Computed values

[ωB97X-D3(BJ)] gaseous MoCl(OH), name: chloro(hydroxo)molybdenum: Hirshfeld charge of the molybdenum atom = 0.50 e, Hirshfeld charge of the chlorine atom = -0.29 e, Hirshfeld charge of the hydroxo ligand = -0.22 e, integrated spin density on the Mo atom (Hirshfeld partitioning) = 3.76, integrated spin density on the Cl atom (Hirshfeld partitioning) = 0.13, Hirshfeld ρs(OH ligand) = 0.11
[PBEsol ΔSCF on r2SCAN+rVV10 geometries] α-cristobalite SiO2(101) with 2.4 OSiMe3 and 2.4 OH per nm², O atom (in O4Ru; bonded to Ru, and to Si of the surface) of reacted RuO4 (turned into CH3O4Ru (with CH3 from the slab, on Si)), coverage 0.61 per nm² (remark: not checked against measurements; one of several forms of this termination; other products may be lower): O 1s binding energy shift relative to O bonded to Ru in gas-phase RuO4 = -2.90 eV
[HSEsol] InGaZnO4 (P2/m), W on In's site next to a vacancy of Zn, with its cations ordered, in its lowest form at each charge (remark: not checked against measurements): relaxation volume of the defect with charge 0 = -4.3 Å3
[r2SCAN+rVV10] clean Ru(0001), (diisopropylamino)silane adsorbed on a full inhibitor layer of aniline (bound by aniline → C6H6N* + ½ H2; 1.9 per nm²), less one molecule per cell,, surface cell area 1.57 nm² (remark: not checked against measurements): energy of molecular adsorption, with negative values meaning bound = -3.83 eV
[r2SCAN+rVV10] single K atom on freestanding 1H-WS2 monolayer with an S divacancy formed by removing the top and bottom S atoms of one column, at the first-order saddle point of the penetration path: d⊥ from the sheet mid-plane = 0.00 angstrom, Bader charge on the K atom = 0.54 e, Hirshfeld moment on K = 0.03 Bohr magnetons, total spin moment of the cell = 1 Bohr magnetons, d_min(K–W) = 2.44 angstrom, d_min(K–S) = 3.08 angstrom
[r2SCAN+rVV10] Hf0.5Zr0.5O2:Al (Pca2₁, 6.25% cation-site substitution, 1.56% of O sites vacant for charge balance), Hf15Zr15Al2O63 SQS (one configuration), (111) film, in-plane strain +2% biaxial, single domain, long axis labelled 1, polarization axis labelled 3 with its sense taken from the fluorite parent (remark: not checked against measurements): stiffness coefficient C44 = 70 GPa, stiffness coefficient C55 = 2 GPa, stiffness coefficient C66 = 88 GPa
[RPBE//rev-vdW-DF2] reaction SiH* → H* + Si* on Ni/Si-terminated NiSi(010) (axes b < a < c) (remark: not checked against measurements): ΔE of reaction with adsorbates at infinite separation = -0.04 eV
[r2SCAN+rVV10] hydroxylated α-Al2O3(0001) with 15.3 bridging OH/nm², reaction O-H* + O-Si(SiCl3)Cl2* → (O)2Si(SiCl3)Cl* + HCl (later ligand exchange; following O-H* + Si2Cl6 → O-Si(SiCl3)Cl2* + HCl; the grafted Si is bonded to one O and two OH of the surface; SiCl3 = trichlorosilyl), 1.37 nm² supercell (remark: this method missed its lab check on barriers; a lower path may exist; other bonds change too; the products lie above the transition state; the saddle covers only part of the step): forward activation energy = 0.40 eV, overall energy barrier including desorption (largest rise from any state to a later one) = 0.95 eV
[r2SCAN+rVV10] tetragonal (P4mm) BaTiO3(001) sandwiched between short-circuited Ag(001) electrodes, 17 cation planes thick, ending in BaO, fcc Ag strained to fit the film, abrupt single-domain model, planes counted from the interface that the polarization points away from (remark: not checked against measurements): LDOS at EF (cation plane 7) = 1.4e-07 per eV per cation, LDOS at EF (cation plane 8) = 2.6e-06 per eV per cation, LDOS at EF (cation plane 9) = 1.3e-08 per eV per cation, LDOS at EF (cation plane 10) = 2.3e-06 per eV per cation, LDOS at EF (cation plane 11) = 3.8e-08 per eV per cation, LDOS at EF (cation plane 12) = 2.8e-05 per eV per cation
[transition-state theory on HSE06-D3(BJ)//r2SCAN+rVV10] amorphous WO3 surface bearing 4.1 OH groups per square nanometer, a model of the native oxide on W metal, reaction [C2H3O2]* + HfCl4 → Cl* + [C2H3O2]HfCl3 at a full inhibitor layer of acetic acid (bound by AcOH + OH* → C2H3O2* + H2O; 3.4 per nm²), less one molecule per cell,, 1.46 nm² slab cell, gas phase at 10 Pa (remark: not checked against measurements; a structure isn't fully relaxed; from a constrained structure, not a true saddle; in the adsorbed product the ligand only bridges to the surface; one patch of a glass that a learned potential made; with estimated vibrations): log10 of the net rate per site in s⁻¹ at 150 °C, for this reaction in the absence of competing ones = -4.4, log10 of the net rate per site in s⁻¹ at 250 °C, for this reaction in the absence of competing ones = -1.1, log10 of the net rate per site in s⁻¹ at 350 °C, for this reaction in the absence of competing ones = -0.2
[HSE06 hybrid DFT] O interstitial near the amorphous SiO2/amorphous InGaZnO4 interface, charge-dependent bonding (+1: 1 In + 1 O, -2: 3 In), 3.0 Å within a-InGaZnO4 from interface 2 (remark: one site in one model; includes a wider rearrangement of the stack; this method missed its lab check): thermodynamic transition level ε(+1/0) relative to the valence band maximum of amorphous InGaZnO4 = 1.47 eV, trap level (+1/0) below EC of a-InGaZnO4 = 1.16 eV, thermodynamic transition level ε(+1/0) relative to the valence band maximum of amorphous SiO2 = 2.63 eV, trap level (+1/0) below EC of a-SiO2 = 4.84 eV
[RPBE on rescaled PBEsol geometries] CoSi2, B step (close-packed, with a triangular microfacet) on the (111) surface, fluorite structure, unreconstructed, terrace ending in a whole Si-Co-Si layer, one layer high, from the vicinal (110) surface with terraces 4.3 Å wide, lowest-energy edge termination in PBEsol at midway chemical potentials, whose least coordinated atom is Co with 6 neighbours, stoichiometric (remark: the same calculation in r2SCAN+rVV10 missed its lab check): step energy per repeat unit along the edge = 578 meV, step energy per unit length = 151.8 meV/Å